First-principles data

[DFT-LDA] cubic Mn3Al in Fm-3m, no. 225 (remark: not the ground state): D(E) averaged from about 0.2 eV below to about 0.2 eV above EF = 1.735 states/eV per atom, mean Fermi velocity ⟨vF⟩ = 1.369 10⁵ m/s, spin polarisation in the vicinity of the Fermi level = 21.41 %, largest local magnetic moment (spin contribution) = 1.108 Bohr magnetons
[MS2] hexagonal TiZnAl in P-6m2, no. 187, on the lattice of TiZnGa: D(E) averaged from about 0.2 eV below to about 0.2 eV above EF = 0.422 states/eV per atom, mean Fermi velocity ⟨vF⟩ = 3.769 10⁵ m/s
[DFT (PBEsol)] MgZr3 in I4/mmm, +1.5% biaxial strain in the (001) plane, other dimensions held (remark: doubtful: the average over energy may be far from the value at the Fermi level itself, and can even change the other way): D(E) averaged from about 0.2 eV below to about 0.2 eV above EF = 0.816 states/eV per atom
[r2SCAN meta-GGA] cubic HgY in Pm-3m, no. 221: D(E) averaged from about 0.2 eV below to about 0.2 eV above EF = 0.807 states/eV per atom, mean Fermi velocity ⟨vF⟩ = 4.503 10⁵ m/s
[rSCAN] orthorhombic Sc3Se2S in Immm, no. 71, +2% uniaxial strain along [001]: D(E) averaged from about 0.2 eV below to about 0.2 eV above EF = 0.522 states/eV per atom
[DFT (PBEsol)] FePtAl2 in P4/mmm: D(E) averaged from about 0.2 eV below to about 0.2 eV above EF = 0.252 states/eV per atom, mean Fermi velocity ⟨vF⟩ = 5.107 10⁵ m/s, G_VRH = 93.74 GPa, Young's modulus (Voigt–Reuss–Hill average) = 243.4 GPa, C11 = 268.8 GPa, C12 = 177.4 GPa
[r2SCAN meta-GGA] tetragonal Sr2Fe2OS2H2 in I4/mmm, no. 139, on the lattice of Sr2Fe2OS2F2: D(E) averaged from about 0.2 eV below to about 0.2 eV above EF = 0.248 states/eV per atom, spin polarisation in the vicinity of the Fermi level = -99.80 %, largest local magnetic moment (spin contribution) = 3.432 Bohr magnetons
[MS2] tetragonal Ru2Pt3Ag in P4/mmm, no. 123, on the lattice of Ru2Ni3Ag: D(E) averaged from about 0.2 eV below to about 0.2 eV above EF = 0.971 states/eV per atom
[HSEsol] tetragonal SrZn2InGa in I4mm, no. 107: D(E) averaged from about 0.2 eV below to about 0.2 eV above EF = 0.318 states/eV per atom
[WC] tetragonal ScZrSi2P2 in P4mm, no. 99, on the lattice of ScZrSi2As2 (remark: doubtful): D(E) averaged from about 0.2 eV below to about 0.2 eV above EF = 0.515 states/eV per atom
[DFT (PBEsol)] TaPd2Ni in P4/mmm: D(E) averaged from about 0.2 eV below to about 0.2 eV above EF = 1.619 states/eV per atom, mean Fermi velocity ⟨vF⟩ = 1.895 10⁵ m/s, spin polarisation in the vicinity of the Fermi level = 9.12 %, largest local magnetic moment (spin contribution) = 0.117 Bohr magnetons
[DFT-LDA] tetragonal RhCu4Al5 in P4/m, no. 83: D(E) averaged from about 0.2 eV below to about 0.2 eV above EF = 0.224 states/eV per atom
[DFT (PBEsol)] rhombohedral Sc2GeTe in R-3m, no. 166: D(E) averaged from about 0.2 eV below to about 0.2 eV above EF = 0.195 states/eV per atom, mean Fermi velocity ⟨vF⟩ = 5.870 10⁵ m/s, G_VRH = 41.82 GPa, Young's modulus (Voigt–Reuss–Hill average) = 105.5 GPa, C11 = 125.3 GPa, C12 = 42.43 GPa
[r2SCAN meta-GGA] tetragonal PdAu3 in I4/mmm, no. 139: D(E) averaged from about 0.2 eV below to about 0.2 eV above EF = 0.294 states/eV per atom, ħω_p (directional average) = 7.139 eV, in-plane Drude plasma frequency = 7.110 eV, free-carrier plasma energy in the c direction = 7.196 eV, directionally averaged resistivity–mean free path product = 10.40 10⁻¹⁶ Ω m², resistivity–mean free path product in the basal plane = 10.32 10⁻¹⁶ Ω m²
[r2SCAN+D3(BJ)] tetragonal Sc3ZnGa2 in P4/mmm, no. 123: D(E) averaged from about 0.2 eV below to about 0.2 eV above EF = 0.481 states/eV per atom
[DFT (PBEsol)] Zn2As in P4/nmm: D(E) averaged from about 0.2 eV below to about 0.2 eV above EF = 0.295 states/eV per atom, ħω_p (directional average) = 7.205 eV, in-plane Drude plasma frequency = 6.654 eV, free-carrier plasma energy in the c direction = 8.196 eV, directionally averaged resistivity–mean free path product = 10.44 10⁻¹⁶ Ω m², resistivity–mean free path product in the basal plane = 12.77 10⁻¹⁶ Ω m²
[PBEsol+SOC] Mg5PdIn in P4/mmm: D(E) averaged from about 0.2 eV below to about 0.2 eV above EF = 0.336 states/eV per atom
[r2SCAN meta-GGA] monoclinic Ge4Si3C in Pm, no. 6, -2.4% biaxial strain in the (100) plane: D(E) averaged from about 0.2 eV below to about 0.2 eV above EF = 0.113 states/eV per atom, strain-induced change in total energy = 14.94 meV atom⁻¹, average of the two in-plane principal stresses (tension taken as positive) = -5.487 GPa
[r2SCAN meta-GGA] rhombohedral NbB2 in R-3m, no. 166: D(E) averaged from about 0.2 eV below to about 0.2 eV above EF = 0.489 states/eV per atom, mean Fermi velocity ⟨vF⟩ = 4.978 10⁵ m/s, G_VRH = 154.0 GPa, Young's modulus (Voigt–Reuss–Hill average) = 380.4 GPa, C11 = 379.1 GPa, C12 = 164.0 GPa [experiment: NbB2 (P6/mmm): Young's modulus 630 GPa]
[r2SCAN meta-GGA] hexagonal BaPt3B2 in P6/mmm, no. 191: D(E) averaged from about 0.2 eV below to about 0.2 eV above EF = 0.436 states/eV per atom, ħω_p (directional average) = 4.907 eV, in-plane Drude plasma frequency = 3.741 eV, free-carrier plasma energy in the c direction = 6.652 eV, directionally averaged resistivity–mean free path product = 14.52 10⁻¹⁶ Ω m², resistivity–mean free path product in the basal plane = 20.74 10⁻¹⁶ Ω m²
[SCAN+rVV10] tetragonal FeNi3Al4 in P4/mmm, no. 123: D(E) averaged from about 0.2 eV below to about 0.2 eV above EF = 0.543 states/eV per atom
[DFT-LDA] monoclinic Cu2HgSnSe3Te in Cm, no. 8: D(E) averaged from about 0.2 eV below to about 0.2 eV above EF = 0.080 states/eV per atom
[DFT (PBEsol)] tetragonal MnFe2Pt in I4/mmm, no. 139, on the lattice of MnFe2Ni (remark: doubtful): D(E) averaged from about 0.2 eV below to about 0.2 eV above EF = 1.271 states/eV per atom, mean Fermi velocity ⟨vF⟩ = 2.661 10⁵ m/s, spin polarisation in the vicinity of the Fermi level = -3.12 %, largest local magnetic moment (spin contribution) = 1.965 Bohr magnetons
[HSE06 hybrid DFT] orthorhombic HfV5 in Cmmm, no. 65: D(E) averaged from about 0.2 eV below to about 0.2 eV above EF = 1.127 states/eV per atom